1. interstitial H near the interfaces of HfO₂ on an interfacial SiO₂ layer on Si(110), 0.1 Å into the amorphous SiO2 from interface 3, the second interface of SiO2 with HfO2, bonded to 1 O at charge +1, bonded to 2 Hf at charge -1: TASK (remark: one site in one model; one charge is only metastable; the same calculation in HSE06 missed its lab check) Fermi energy relative to the Si VBM at which charge states +1 and 0 are equally stable 2.18 eV, Fermi energy relative to the Si VBM at which charge states 0 and -1 are equally stable -0.68 eV
2. V_N defect in the interface region of Si₃N₄ on Si(001), 2.4 Å into the amorphous Si3N4 from interface 1, at a site bonded to 3 Si: TASK (remark: one site in one model; includes a wider rearrangement of the stack; not converged with the cell's size; the same calculation in HSE06 missed its lab check) Fermi energy relative to the Si VBM at which charge states +1 and -1 are equally stable 0.48 eV
3. Si vacancy near the interface of SiO2 on Si(001) under 1.5% biaxial tension, 2.1 Å into the Si from interface 1, at a site bonded to 4 Si: TASK (remark: one site in one model; the defect moves or rebonds away from this site; includes a wider rearrangement of the stack; a lower state of another sort isn't counted; the same calculation in HSE06 missed its lab check) Fermi energy relative to the Si VBM at which charge states 0 and -1 are equally stable 0.50 eV
4. Si dangling bond (backed by two N and one O) with P in place of the Si near the interface of Si4O5N2 on Si(001), 4.1 Å into the amorphous Si4O5N2 from interface 1: r²SCAN (remark: one site in one model; one charge is only metastable; includes a wider rearrangement of the stack; the same calculation in HSE06 missed its lab check) Fermi energy relative to the Si VBM at which charge states 0 and -1 are equally stable 1.84 eV